formula; space group; system; experimental value; theory; result
tetragonal Li₂YbGeS₄; I4̄2m, No. 121; -; -; HSE06 hybrid DFT; computed least direct gap 2.03 eV
orthorhombic Ge₂MoN₄; Imma, No. 74; -; -; r2SCAN meta-GGA; "largest atomic moment 0.73 μB; magnetisation 0.00 T; size of the spin polarisation at Fermi level 0.00 %; lead of parallel spins over the best other order -51 meV per magnetic atom"
bismutocolumbite (BiNbO₄); -; -; -; the RPA on two polymorphs; "correction by the RPA to the energy above the start 0.0 meV per atom; energy above the start by the RPA 0.0 meV per atom"
orthorhombic ordered Na₀.₈Li₀.₂H; Immm, No. 71; -; -; r2SCAN meta-GGA; "shear modulus 23 GPa; Young's modulus 53 GPa"
monoclinic CuCo₃O₄; C2/m, No. 12; -; -; r2SCAN+U; "density 6.49 g/cm³; energy above competing phases 35 meV/atom"
orthorhombic Sr₃YScAs₄; Cmc2₁, No. 36; -; -; r2SCAN meta-GGA; "density 4.41 g/cm³; energy above competing phases 144 meV/atom; cohesive energy 4.16 eV/atom"
cubic Cs₃Fe₃Os₄O₁₆; P4̄3m, No. 215; -; -; r2SCAN+U; bulk modulus 36 GPa
rhombohedral ZnHfWO₆; R3, No. 146; -; -; r2SCANh; volume 12 Å³ per atom
orthorhombic In₂TaO₅; Immm, No. 71; -; -; r2SCAN meta-GGA; "density 6.82 g/cm³; energy above competing phases 237 meV/atom; cohesive energy 5.49 eV/atom; states at Fermi level 0.27 per eV per atom"
hexagonal Co₂TiIn; P6₃/mmc, No. 194; -; -; r2SCAN meta-GGA; volume 15 Å³ per atom
cubic Hf₂Ti₃Co₈In₃; Pm3̄m, No. 221; double counting: fixed, bands: r2scan, kelvin: 600; -; r2SCAN+DMFT at 600 K with a fixed double counting, paramagnetic; "paramagnet's gap by DMFT 0.0 eV; paramagnet's largest lasting local moment along one axis by DMFT 0.36 μB; largest instantaneous local moment along one axis by DMFT 1.56 μB"
orthorhombic LaAsS; Pnma, No. 62; -; -; G0W0@r2SCAN (with r2SCAN's spin-orbit coupling added); "computed least direct gap by G0W0 with spin-orbit coupling 0.73 eV; computed excess of the least direct gap over the band gap by G0W0 with spin-orbit coupling 0.04 eV"
monoclinic KY₂NiO₄; C2/m, No. 12; -; -; r2SCAN+U; formation energy -2.8 eV per atom
triclinic Fe₄Ti₃O₁₂; P1, No. 1; -; -; r2SCAN+U; bulk modulus 146 GPa
orthorhombic Co₃MoN₄; Pmn2₁, No. 31; (010)-oriented surface; -; r2SCAN meta-GGA; surface energy 1.0 J/m²
monoclinic Zr₄TaB₂; C2/m, No. 12; -; -; r2SCAN meta-GGA; formation energy -0.4 eV per atom
La12Fe6Sn; Im-3; -; -; r2SCAN meta-GGA; magnetic moment 0.0 μB per atom
monoclinic NaSr₇Ti₄V₄N₁₆; Cm, No. 8; double counting: fixed, bands: r2scan, kelvin: 600; -; r2SCAN+DMFT at 600 K with a fixed double counting; magnetic ions' share of the states at the poorer edge of the gap by DMFT, taken as 0 if there is no gap or a wide band sets it 0.00 %
spinel MgAl₂Se₄; -; -; -; r2SCAN+rVV10; computed band gap 2.2 eV
hexagonal AlGe₃N₅; P6₃/m, No. 176; -; -; r2SCAN meta-GGA; "density 4.93 g/cm³; energy above competing phases 76 meV/atom; cohesive energy 4.77 eV/atom"
tetragonal MgSe; P4₂/mnm, No. 136; -; "MgSe (phase not stated): cohesive energy = 662 kJ/mol (heats of formation); MgSe (rock salt, Fm-3m): density = 4.2 g/cm³"; r2SCAN meta-GGA; "density 3.13 g/cm³; energy above competing phases 30 meV/atom; cohesive energy 3.56 eV/atom"
orthorhombic MgSi₅; Cmcm, No. 63; -; -; r2SCAN meta-GGA; formation energy 0.0 eV per atom
monoclinic Li₁₁TiP₅; Cm, No. 8; -; -; DD-RSH-CAM; computed excess of the least direct gap over the band gap by DD-RSH-CAM 0.35 eV
Sr2Al2SiO7; P21; -; -; r2SCAN meta-GGA; volume 13 Å³ per atom